Within r2SCAN, an O atom (bonded to 1 Ga and 3 Zn at 1.84 to 2.05 Å) in am-InGaZnO4 (defect-free, melt-quenched sample 8) (remark: such values missed their lab check; a learned potential made the glass) is found to have a ¹⁷O quadrupolar coupling constant C_Q of -2.44 MHz and an EFG asymmetry parameter η of 0.59.